Within LDA, Ag₂Ni₃SbO₈ [R-3m] is found to have a density of states within about 0.4 eV of the Fermi level of 0.470 states/eV per atom, a spin polarisation near the Fermi level of 63.29 % and a largest spin moment on one atom of 0.744 μB.